Computed values

| crystal | space group | system | method | remark | top optical phonon [cm⁻¹] |
|---|---|---|---|---|---|
| KTl2TaSe4 | I-42m | - | GAM | without LO-TO splitting | 254 |
| Sc₃Zr₃VBi₂ | P-62m | - | PET-OMat-S (machine-learned potential) | without LO-TO splitting | 272 |
| Pd₂AuIn₄ | C2/m | - | DFT-r2SCAN | without LO-TO splitting | 164 |
| InGa2Al3P6 | R3 | - | DFT-PBEsol | without LO-TO splitting | 427 |
| In₄NPBi₂ | P3m1 | - | PET-MAD-S 1.6 (machine-learned potential) | without LO-TO splitting | 509 |
| In₃Al₂Sb₂As₃ | Imm2 | - | PET-MAD-S 1.6+D3(BJ) (machine-learned potential) | without LO-TO splitting | 350 |
| MnRh₂In | P4/mmm | biaxially strained by +1% in the (001) plane | DFT-r2SCAN | without LO-TO splitting | 243 |
| In₂Ga₄PSb₅ | Cm | - | PET-OMat-S (machine-learned potential) | without LO-TO splitting | 303 |
| ScTi3Co8 | R3m | - | MACE-MPA-0 (machine-learned potential) | without LO-TO splitting | 351 |
| PbSiO₄ | F-43m | at the lattice parameters of SnSiO₄ | DFT-r2SCAN | without LO-TO splitting | 1187 |
| TiNi2Zn | P4/mmm | - | DFT (LDA) | without LO-TO splitting | 309 |
| AlGaTa2O8 | Cm | - | MACE-MPA-0 (machine-learned potential) | without LO-TO splitting | 880 |